According to PBE, the (110) surface of TiTaRu$_{2}$ [P4/mmm, tetragonal] (thickness t = 4.3 Å) (remark: doubtful: it includes the strain energy of another functional's geometry) has a surface energy σ of 2.18 J/m².
According to SevenNet-0 (machine-learned potential), CeNiAs [P6$_{3}$/mmc, hexagonal] has a ΔE$_{f}$ of -1.06 eV/atom.
At the LDA level, a neutral Au vacancy in CaAuAs [P63/mmc] (24-atom cell, from the pure elements) (remark: doubtful: it includes the strain energy of another functional's geometry) shows an E$_{f}$ of 0.98 eV.
At the CHGNet 0.3.0 (machine-learned potential) level, the (11-20) surface of MgCdTe$_{2}$ [R3m, rhombohedral] (thickness t = 6.9 Å) shows a surface energy σ of 0.15 J/m².
At the PBEsol level, Ru$_{2}$Rh$_{4}$CoPtAl$_{8}$ [I4mm, tetragonal] shows a density of 8.611 g/cc, a nearest-neighbor distance averaged over all atoms of 2.545 Å, a unit cell dimension a of 4.210 Å, a unit-cell parameter c of 23.58 Å, a mean separation ⟨d⟩ between cobalt and its 8 closest neighbors of 2.575 Å and a mean separation ⟨d⟩ between platinum and its 8 closest neighbors of 2.575 Å.
At the PBEsol level, the (110) surface of B2 CoFe [Pm-3m] (9.9 Å film) shows a nearest-neighbor distance averaged over all atoms of 2.386 Å, a slab thickness d between the centres of the outermost atoms of 7.965 Å and a shortest nearest-neighbor distance of 2.327 Å.
At the LAK level, a neutral Mo vacancy in MoSi3C4 [P3m1] (32-atom cell) (remark: doubtful: the average over energy may be far from the value at the Fermi level itself, and can even change the other way) shows a DOS within ~0.4 eV of E$_{F}$ of 0.209 states/eV per atom.
At the r2SCAN level, a Ga$_{\mathrm{Si}}$ center in Sn$_{3}$Si$_{3}$N$_{8}$ [P-6, hexagonal] (on 1 of 6 sublattice sites) shows a unit cell dimension a of 8.314 Å, a unit-cell parameter c of 3.173 Å, a mean distance between the dopant and its 4 nearest neighbours of 1.922 Å and an atomic volume change ΔΩ/Ω$_{0}$ of 2.455 %.